crystal & symmetry & method & electron DOS mass m$_{de}$ [m₀] & effective density of states at the conduction band edge at 300 K [cm⁻³] & energy separation to the next conduction band [eV] & hole effective mass [m₀] & DOS effective mass m*$_{DOS}$ (holes) [m₀] & effective density of states at the valence band edge at 300 K [cm⁻³] \\
\hline
trigonal Ba$_5$Ga$_6$H$_2$ & P-3c1, trigonal & DFT (r2SCAN) & 3.1 & 1.4e+20 & 0.16 & 0.71 & 0.69 & 1.4e+19 \\